Calculations on Gd2MoO6 (space group I-42m) with r2SCAN and HSE06 yield a high-frequency relative permittivity of 3.74, an ε_ion of 8.82, a real part of the refractive index of 1.93, an optical anisotropy Δn of 0.017, a reflectance R (hν < E_g) of 0.101 and an electronic polarizability volume of 15.1 Å³ per formula unit.
With r2SCAN+rVV10, we obtain for W7MoSe16 (space group P-6m2) a percent change in lattice parameter a per 1% change in volume of 0.13 and a percent c-axis strain at 1% volumetric strain of 0.75.
With r2SCAN + spin-orbit coupling, we obtain for electrons in Na4MgSi2Se6 (space group C2) a largest ratio of power factor to scattering time at 300 K of 14 ×10¹⁰ W/(m K² s), a largest ratio of power factor to scattering time at 600 K of 31 ×10¹⁰ W/(m K² s) and a largest ratio of power factor to scattering time at 900 K of 40 ×10¹⁰ W/(m K² s).
Calculations on Zn2GeS4 (space group No. 121) with r2SCAN yield a phonon free energy F_ph(50 K) of 41 meV atom⁻¹, a phonon free energy F_ph(100 K) of 38 meV atom⁻¹, a phonon free energy F_ph(200 K) of 23 meV atom⁻¹, a phonon free energy F_ph(298 K) of -2 meV atom⁻¹, a phonon free energy F_ph(600 K) of -120 meV atom⁻¹ and a phonon free energy F_ph(1000 K) of -334 meV atom⁻¹.